Calculated properties

Compound & Space group & Method & ⟨d$_{NN}$⟩ (Na site, 6-fold coordination) [angstrom] \\
\hline
monoclinic Na$_2$BiSbTe$_4$ & C2/m, no. 12 & GGA-PBEsol & 3.227 \\